First-principles data

Q: What does r²SCAN give for orthorhombic Ni2Pt9Cu3W2 [No. 42]?
A: The density of states N(E) averaged over approximately E_F ± 0.4 eV is 0.718 states/eV per atom.

Q: What does GGA-PBEsol give for the (100) monoclinic Fe3Mn2 surface [No. 12] (17.2 Å thick film)?
A: The mean NN distance is 2.380 Å, the height difference between the highest and lowest nuclei in the film is 15.93 Å and the shortest interatomic contact is 2.369 Å.

Q: What does GGA-PBEsol give for Cl_O in monoclinic YAsO [No. 8] (substituted fraction x = 1/10)?
A: The unit cell dimension a is 5.605 Å, the length of lattice vector b is 14.09 Å, the cell length c is 3.920 Å, the average of the 4 shortest interatomic distances from the doping site is 2.558 Å and the relative change in volume per atom is 2.342 %.

Q: What does GGA-PBEsol give for orthorhombic CuAgSrGe2 [No. 22]?
A: The density of states N(E) averaged over approximately E_F ± 0.4 eV is 0.339 states/eV per atom.